When scheelite zirconium germanate (face: (1 0 1)) is calculated with r2SCAN, the γ_(101) for the most stable termination is 1.70 J/m².